Ru<sub>3</sub>Ti<sub>2</sub>O<sub>10</sub> in Cmmm; r2SCAN meta-GGA; net magnetic moment: 0.00 μB/atom
Cs<sub>8</sub>Mo<sub>3</sub>O<sub>16</sub>As in P2<sub>1</sub>; r2SCAN+U (remark: the magnetic order is undecided); net magnetic moment: 0.04 μB/atom